Calculated properties

When Mn2OsSi in F-43m, cubic is calculated with SevenNet-l3i5 (machine-learned potential), the wavenumber of the lowest-lying optical phonon at the Brillouin zone centre (negative if imaginary) is -48.57 cm^-1.

We ran Stillinger-Weber (force field) on ordered Cd0.75Zn0.25Se0.5Te0.5 in R3m, rhombohedral and found that its wavenumber of the lowest-lying optical phonon at the Brillouin zone centre (negative if imaginary) is 40.92 cm^-1.

When BaHfTa2O8 in P-3m1 is calculated with vdW-DF-C09, the wavenumber of the lowest-lying optical phonon at the Brillouin zone centre (negative if imaginary) is -50.18 cm^-1.

When C7H7NO3Te in P-1, triclinic is calculated with rVV10, the wavenumber of the lowest-lying optical phonon at the Brillouin zone centre (negative if imaginary) is 49.29 cm^-1.

We ran PET-OMat-S (machine-learned potential) on La3Ru2Sn3 in C2/m, monoclinic and found that its wavenumber of the lowest-lying optical phonon at the Brillouin zone centre (negative if imaginary) is 49.50 cm^-1.

We ran MACE-MPA-0 (machine-learned potential) on CdCuTiSe4 in I-4 (remark: doubtful: it relaxed to a cell whose proportions differ from the given one's by over 8%) and found that its wavenumber of the lowest-lying optical phonon at the Brillouin zone centre (negative if imaginary) is 37.94 cm^-1.

We ran GGA-PBEsol on Au2AlBSe4 in I-4, tetragonal and found that its wavenumber of the lowest-lying optical phonon at the Brillouin zone centre (negative if imaginary) is -25.30 cm^-1.

When NaNCO in R3m, rhombohedral is calculated with GGA-PBEsol, the wavenumber of the lowest-lying optical phonon at the Brillouin zone centre (negative if imaginary) is 116.8 cm^-1, the one-third of the trace of the high-frequency dielectric tensor is 2.202, the isotropically averaged refractive index n(λ → ∞) is 1.484 and the refractive index difference ne − no is 0.262. Experimentally, it has a refractive index of 1.627 (F5_1 type, at 589 nm, along c).